Calculated properties

ZrCrSi (Pnma) by r2SCAN meta-GGA -> density 5.77 g/cm³, energy above competing phases 25 meV/atom, cohesive energy 5.25 eV/atom, states at Fermi level 0.58 per eV per atom
MnI2 (P-3m1) by r2SCAN+rVV10 -> hole mass in the heaviest direction 5.43 mₑ, holes' distance to the next band at their edge 0.13 eV, electrons' least distance to the next band, among the states near their edge 0.00 eV, holes' least distance to the next band, among the states near their edge 0.00 eV
Tl3AsO4 (P6_3, No. 173) by r2SCAN+rVV10 -> volume 19.7 Å³/atom
Na2BaHgSb2 (P3m1) by r2SCAN meta-GGA -> shear modulus 17.7 GPa, Young's modulus 44.8 GPa
YRh4Al6 (P-6m2, No. 187) by r2SCAN, for the best-conducting or the mean polarisation -> energy of the lowest plasmon for the best-conducting or the mean polarisation 17.59 eV
SrAl2Te4 (I422, No. 97) by r2SCAN+rVV10 -> bulk modulus 29 GPa
CsNa2Ag3P2 (R-3m, No. 166) by r2SCAN meta-GGA -> volume 24.6 Å³/atom
IrBe3 (P6_3/mmc, No. 194) by r2SCAN meta-GGA -> density 9.58 g/cm³, energy above competing phases 76 meV/atom, cohesive energy 5.08 eV/atom, states at Fermi level 0.26 per eV per atom
Ba2Rh3Bi (R-3m, No. 166) by r2SCAN meta-GGA -> calculated band gap 0.00 eV
K2Hf2P3F (R-3m, No. 166) by r2SCAN meta-GGA -> volume 21.2 Å³/atom
Be3TaBO7 (R3m, No. 160) by r2SCAN meta-GGA -> volume 9.1 Å³/atom
Zn5Zr2Se4Cl10 (P2, No. 3) by a calculation of effective masses (r2SCAN on HSE06+D3's structure, without spin-orbit coupling) (remark: or more) -> electron mass in the heaviest direction 50 mₑ, hole mass in the heaviest direction 50 mₑ
RhIrO4 (P2_1/c, No. 14) by r2SCAN meta-GGA -> share of sunlight that a flat surface absorbs 62 %, transmittance of daylight through a film 200 nm thick 3 %
Zr6RuTe2 (P-62m, No. 189) by r2SCAN meta-GGA -> energy of formation -0.66 eV/atom
Li2PdH2 (I4/mmm) by r2SCAN meta-GGA -> volume 9.9 Å³/atom
OsOF4 (P212121) by HSE06 hybrid DFT -> calculated band gap 2.51 eV
CaSnTe2 (P4/mmm, No. 123), gap: own, wavelength: 589, thickness: 500 by r2SCAN+rVV10 with independent particles and r2SCAN+rVV10's gap, where absorption reaches 1 per μm -> photon energy at which absorption reaches 1 per μm 0.52 eV
Li7B2 (P-6m2, No. 187) by PBEsol, harmonic -> lowest optical phonon at Γ (negative if imaginary) by PBEsol 39 cm⁻¹, highest phonon at Γ without the LO shift by PBEsol 675 cm⁻¹, lowest phonon among the waves that double the cell (negative if imaginary) by PBEsol 19 cm⁻¹, most imaginary phonon (negative, or 0 if there is none) by PBEsol 0 cm⁻¹, top of the phonon spectrum by PBEsol 816 cm⁻¹, mean phonon frequency by PBEsol 335 cm⁻¹
In2S3 (Pbcn, No. 60) by r2SCAN+rVV10 -> net moment 0.00 μB/atom
trigonal Na4Ti5O12 by r2SCAN meta-GGA -> net moment 0.00 μB/atom
YRu3B2 (P6/mmm, No. 191) by r2SCAN meta-GGA -> mean absorption of a small sphere in water from 700 to 1350 nm 4.6 μm² per μm³, mean absorption of a small sphere in water from 400 to 700 nm 16.8 μm² per μm³
BaAgIn2Bi (I4mm, No. 107) by PBEsol with the coupling to phonons -> Sommerfeld coefficient γ 6.70 mJ/(mol K²)
Pb2OIF (Cmme, No. 67) by r2SCAN meta-GGA -> mean electron mass 0.33 m_e
GeTaN3 (C2/m, No. 12) by r2SCAN meta-GGA -> density 8.49 g/cm³, energy above competing phases 89 meV/atom, cohesive energy 5.91 eV/atom
PbSnTe4 (P-3m1, No. 164) by r2SCAN+rVV10 -> energy of formation -0.21 eV/atom
Na3Ba5Ir (I4mm, No. 107) by GGA-PBEsol -> net moment 0.00 μB/atom
Ba2PbThO6 (R-3) by DD-r2SCANH with spin-orbit coupling -> excess of the least direct gap over the band gap by DD-r2SCANH 0.89 eV
LaPb (P4/mmm, No. 123), no spin by r2SCAN meta-GGA -> energy of formation -0.73 eV/atom
Mn2FeNi (P4/mmm, No. 123) by r2SCAN meta-GGA -> largest atomic moment 3.63 μB, magnetisation 0.47 T, size of the spin polarisation at Fermi level 81 %, lead of parallel spins over the best other order -76 meV per magnetic atom
BaMgBiCl (P4/nmm), temperature: 300, bands: hse06, carriers: electrons, doping: 19 by AMSET (r2SCAN's bands fitted to HSE06's, with spin-orbit coupling) -> Seebeck coefficient with 10¹⁹ electrons per cm³ at 300 K by AMSET -284 μV/K
CaSnAsBr3 (R3m) by r2SCAN+rVV10 -> net moment 0.00 μB/atom
double perovskite Sr2CaTeO6 by HSE06 hybrid DFT -> calculated least direct gap 5.48 eV